Calculated properties

| Formula | Case | Method | Remark | Result |
|---|---|---|---|---|
| bare ruthenium(0001) | reaction Ru(tmm)(CO)3 → Ru(tmm)(CO)2* + CO* (Ru(tmm)(CO)3 = tricarbonyl(trimethylenemethane)ruthenium) at a full inhibitor layer of (dimethylamino)dimethyl(octyl)silane (bound by SiMe2(nOct)(NMe2) → SiC12H28N* + ½ H2; 1.9 per nm²), less one molecule per cell,, slab cell with a surface area of 1.57 nm² | r²SCAN+rVV10 | not checked against measurements; the reference layer relaxed to a lower form | reaction energy with the products still adsorbed, referenced to the separated reactants -3.54 eV |
| bare copper(111) | dicobalt hexacarbonyl tert-butylacetylene adsorbed, slab cell with a surface area of 1.48 nm² | r²SCAN+rVV10 | a lower, reacted state exists; the adsorbed molecule has a nearly broken bond | minimum C(molecule)–Cu(surface) distance 2.01 Å; minimum Co(molecule)–Cu(surface) distance 2.51 Å; adsorption-induced strain of the molecule's most stretched Co–Co bond 41 %; adsorbate net charge from Bader analysis -0.97 e |
| amorphous MoO3 slab with a surface OH density of 4.1 per nm², modeling the native oxide on molybdenum | reaction O-H* + Hf(MeCp)2Me2 → O-Hf(MeCp)2Me* + CH4 (Hf(MeCp)2Me2 = dimethylbis(methylcyclopentadienyl)hafnium), 1.46 nm² supercell, gas pressure 10 Pa | transition-state theory on HSE06-D3(BJ)//r²SCAN+rVV10 | r2SCAN+rVV10 missed its lab check on sticking probabilities; from a constrained structure, not a true saddle; one patch of a glass that a learned potential made; with estimated vibrations | Arrhenius activation energy referenced to the adsorbed state at 250 °C 0.70 eV; log10 of the forward rate constant from the adsorbed state (s⁻¹) at 250 °C 5.3; log10 of the reaction probability at 250 °C -4.3 |
| bare W(110) | reaction Hf(NMe2)4 → C8H23HfN4* + H* (by C-H scission; Hf(NMe2)4 = tetrakis(dimethylamido)hafnium) at a full inhibitor layer of CF3C2H4SH (bound by CF3C2H4SH → C3H4SF3* + ½ H2; 6.1 per nm²), 1.48 nm² cell | rev-vdW-DF2//r²SCAN+rVV10 | not checked against measurements; from a constrained structure, not a true saddle | apparent activation energy relative to the separated reactants 7.85 eV; activation barrier from the adsorbed state 8.35 eV; ΔE‡ shift of the TS level by the inhibitor (inhibited − uninhibited, best site on each) 10.89 eV |
| OH-covered wurtzite CoO(0001) (5.7 bridging OH/nm²) as a model for the native oxide on Co | reaction [C4H9S]* + MoO2Cl2 → Cl* + [C4H9S]MoO2Cl at a full inhibitor layer of butanethiol (bound by BuSH + OH* → C4H9S* + H2O; 5.7 per nm²), less one molecule per cell,, slab cell with a surface area of 1.40 nm² | rev-vdW-DF2//r²SCAN+rVV10 | not checked against measurements; from a constrained structure, not a true saddle; its electronic state is in doubt; the top may be a constrained point on the way into the layer; this method nearly closes the oxide's gap | apparent activation energy relative to the separated reactants 0.58 eV |
| pristine (100) surface of TiN | reaction Y(MeCp)3 → Y(MeCp)2* + MeCp* (Y(MeCp)3 = tris(methylcyclopentadienyl)yttrium) at a full inhibitor layer of butanethiol (bound by BuSH → C4H9S* + ½ H2; 5.6 per nm²), less one molecule per cell,, slab cell with a surface area of 1.78 nm² | r²SCAN+rVV10 | not checked against measurements; a surface atom is drawn up, over an unknown barrier; from a constrained structure, not a true saddle; its electronic state is in doubt; the reference layer relaxed to a lower form | apparent activation energy relative to the separated reactants 7.05 eV; activation barrier from the adsorbed state 7.71 eV; ΔE‡ shift of the TS level by the inhibitor (inhibited − uninhibited, best site on each) 7.68 eV |
| (2×1)-O/Mo(110) with 1/2 ML of O at 3-fold sites | reaction Ru(tmm)(CO)3 → Ru(CO)3* + tmm* (Ru(tmm)(CO)3 = tricarbonyl(trimethylenemethane)ruthenium), slab cell with a surface area of 1.12 nm² | RPBE//r²SCAN+rVV10 | r2SCAN+rVV10 missed its lab check on barriers; a lower, reacted state exists; crowded by its periodic images | activation barrier from the adsorbed state 0.81 eV |
| a-SiO2 slab with 4.1 surface OH per nm² | reaction O-H* + Y(MeCp)3 → O-Y(MeCp)2* + MeCpH (Y(MeCp)3 = tris(methylcyclopentadienyl)yttrium) at a full inhibitor layer of (dimethylamino)trimethylsilane (bound by SiMe3(NMe2) + H* → SiC3H9* + C2H7N; 2.8 per nm²), slab cell with a surface area of 1.45 nm² | optB88-vdW//r²SCAN+rVV10 | not checked against measurements; a spectator ligand has slipped on or left its metal; one patch of a glass that a learned potential made; the slab has a lower form | apparent activation energy relative to the separated reactants 2.18 eV; activation barrier from the adsorbed state 3.22 eV; ΔE‡ shift of the TS level by the inhibitor (inhibited − uninhibited, best site on each) 3.31 eV |
| a-InGaZnO4 slab with 6.9 surface OH per nm² | reaction O-H* + HfCp(NMe2)3 → O-Hf(C5H5)(NMe2)2* + HNMe2 (HfCp(NMe2)3 = (cyclopentadienyl)tris(dimethylamido)hafnium), 1.16 nm² supercell, gas pressure 10 Pa | transition-state theory on HSE06-D3(BJ)//r²SCAN+rVV10 | r2SCAN+rVV10 missed its lab check on sticking probabilities; a lower path may exist; one patch of a glass that a learned potential made; the slab has a lower form; with estimated vibrations | base-10 logarithm of the per-site net rate in s⁻¹ at 150 °C, assuming no competing reactions 1.0; base-10 logarithm of the per-site net rate in s⁻¹ at 250 °C, assuming no competing reactions 3.2; base-10 logarithm of the per-site net rate in s⁻¹ at 350 °C, assuming no competing reactions 4.0; base-10 logarithm of the per-site net rate in s⁻¹ at 450 °C, assuming no competing reactions 3.5 |
| bare amorphous HfO2 | reaction Mo(PhEt)2 → Mo(PhEt)* + PhEt (Mo(PhEt)2 = bis(ethylbenzene)molybdenum), 1.19 nm² cell, gas at 10 Pa | transition-state theory on r²SCAN+rVV10 | this method missed its lab check on sticking probabilities; a higher saddle may lie on the way; a lower path may exist; an unconfirmed saddle; an upper limit; crowded by its periodic images; one patch of a glass that a learned potential made | Arrhenius activation energy referenced to the adsorbed state at 250 °C 1.72 eV; log10 of the frequency factor for reaction of the adsorbed molecule in s⁻¹ at 250 °C 12.6; log10 of the forward rate constant from the adsorbed state (s⁻¹) at 250 °C -3.9 |
| a-Al2O3 slab with 7.2 surface OH per nm² | reaction C6H15Si* + H2 → C6H16Si + H* at a full inhibitor layer of butyl(dimethylamino)dimethylsilane (bound by SiMe2(nBu)(NMe2) + H* → SiC6H15* + C2H7N; 2.7 per nm²), slab cell with a surface area of 1.11 nm² | r²SCAN+rVV10 | one patch of a glass that a learned potential made; the slab has a lower form | d_H-O (new bond, product state) 0.96 Å |
| dimerized Si(100)-(2×1) slab bearing one NH2 per dimer along one side of the row and one H per dimer along the other | reaction N-H* + Ru(tmm)(CO)3 → N-Ru(CO)3(tmm·H)* (Ru(tmm)(CO)3 = tricarbonyl(trimethylenemethane)ruthenium), 1.18 nm² supercell, gas pressure 10 Pa | transition-state theory on rev-vdW-DF2//r²SCAN+rVV10 | this method missed its lab check on sticking probabilities; the saddle may be that of another motion; with estimated vibrations | Arrhenius activation energy referenced to the adsorbed state at 250 °C 1.04 eV; log10 of the forward rate constant from the adsorbed state (s⁻¹) at 250 °C 1.8; log10 of the rate constant of the reverse reaction in s⁻¹ at 250 °C 7.7; log10 of the forward turnover frequency in s⁻¹ at 250 °C, neglecting the reverse reaction -7.6 |
| bare cobalt(0001) | reaction CoCp2 → C10H9Co* + H* (by C-H scission; CoCp2 = bis(cyclopentadienyl)cobalt) at a full inhibitor layer of butanethiol (bound by BuSH → C4H9S* + ½ H2; 6.1 per nm²), less one molecule per cell,, slab cell with a surface area of 1.47 nm² | r²SCAN+rVV10 | not checked against measurements | reaction energy with the products still adsorbed, referenced to the separated reactants 0.42 eV |
| clean c-TaN(100), distorted | reaction Ru(EtCp)2 → C14H17Ru* + H* (by C-H scission, with the H going to the surface's N; Ru(EtCp)2 = bis(ethylcyclopentadienyl)ruthenium), slab cell with a surface area of 1.54 nm² | rev-vdW-DF2//r²SCAN+rVV10 | r2SCAN+rVV10 missed its lab check on barriers; a structure isn't fully relaxed; its electronic state is in doubt; the ideal slab's distortion is peculiar to this cell | activation barrier from the adsorbed state 1.36 eV; apparent activation energy relative to the separated reactants 0.46 eV |
| disordered RuO2 layer on Ru(0001), with 3.8 OH per nm² (a model of ruthenium's native oxide), carrying the product of O-H* + MoOCl4 → O-MoOCl3* + HCl | reaction MoOCl3* + H2 → MoHCl3(OH)*, 1.57 nm² supercell, gas pressure 10 Pa | transition-state theory on optB88-vdW//r²SCAN+rVV10 | not checked against measurements; its electronic state is in doubt; one patch of a glass that a learned potential made; with estimated vibrations | log10 of the forward rate constant from the adsorbed state (s⁻¹) at 250 °C -1.1 |
| amorphous Si3N4 with 4.3 NH2 and 4.3 NH per nm², carrying the product of N-H* + Ru(dmpd)2 → N-Ru(dmpd)* + Hdmpd | reaction Ru(dmpd)* + H2 → RuH* + Hdmpd, 1.16 nm² supercell, gas pressure 10 Pa | transition-state theory on r²SCAN+rVV10 | not checked against measurements; a spin crossing wasn't calculated; its edge-sharing tetrahedra may be unusually reactive; one patch of a glass that a learned potential made; the precursor's own reaction is doubtful; the product can fall back, so it assumes a further step that takes 1 s; the saddle covers only part of the step; the slab has a lower form | base-10 logarithm of the per-site net rate in s⁻¹ at 150 °C, assuming no competing reactions -14.3; base-10 logarithm of the per-site net rate in s⁻¹ at 250 °C, assuming no competing reactions -13.5; base-10 logarithm of the per-site net rate in s⁻¹ at 350 °C, assuming no competing reactions -10.8; base-10 logarithm of the per-site net rate in s⁻¹ at 450 °C, assuming no competing reactions -8.0 |
| OH-terminated hexagonal La2O3(0001) at a coverage of 10.0 OH nm⁻² | reaction [C6H6N]* + Ru(EtCp)2 → EtCp* + [C6H6N]Ru(EtCp) (Ru(EtCp)2 = bis(ethylcyclopentadienyl)ruthenium) at a full inhibitor layer of aniline (bound by aniline + OH* → C6H6N* + H2O; 3.3 per nm²), less one molecule per cell,, slab cell with a surface area of 1.20 nm² | HSE06-D3(BJ)//r²SCAN+rVV10 | not checked against measurements; from a constrained structure, not a true saddle; the constraint may raise the top; the slab has a lower form; the surface has many forms, and lower ones may exist; the true top may be higher | apparent activation energy relative to the separated reactants 3.41 eV; activation barrier from the adsorbed state 4.47 eV |
| (0001)-oriented wurtzite ZnO with a hydroxyl-terminated surface carrying 5.6 bridged OH groups/nm² | MoCl5 adsorbed on a full inhibitor layer of aniline (bound by aniline + OH* → C6H6N* + H2O; 4.9 per nm²), slab cell with a surface area of 1.44 nm² | rev-vdW-DF2//r²SCAN+rVV10 | not checked against measurements; the adsorbed precursor is ionized, so this holds only at about one per cell; the polar slab has an unscreened field | molecular adsorption energy (negative if bound) -0.79 eV |
| Cu2O(100) terminated by 5.6 bridging OH per nm² (native Cu oxide model) with the chemisorbed product of MoOCl4 at O-H*, namely O-MoOCl3*, after HCl is eliminated | reaction MoOCl3* + H2 → MoHCl3(OH)*, slab cell with a surface area of 1.43 nm² | r²SCAN+rVV10 | the precursor's own reaction is doubtful | d_TS(H–O) of the bond formed in the reaction 1.15 Å; d_TS(Mo–H) of the bond formed in the reaction 1.84 Å; H-H distance at the transition state, for a bond that the reaction breaks 1.19 Å; minimum possible magnitude of the transition state's imaginary frequency 1311 cm-1 |